Calculated properties

A (110)-oriented surface of ZnAu2Mn (Fm-3m, #225) (8.9 Å film) was studied in optPBE-vdW, where its work function φ equals 4.7 eV.

Within HSE06, a (010)-oriented surface of AlGa2Sr (Pnma, #62) (10.4 Å film) is found to have a theoretical band gap of 0.0 eV.

Within PBEsol, a (110)-oriented surface of Rh2V3 (I4/mmm, #139) (8.3 Å film) is found to have a density of states within about 0.2 eV of the Fermi energy of 1.476 states/eV per atom.

Within r2SCAN+SOC, Re2WMoS4Te4 (Cm, #8) is found to have a theoretical band gap of 0.0 eV.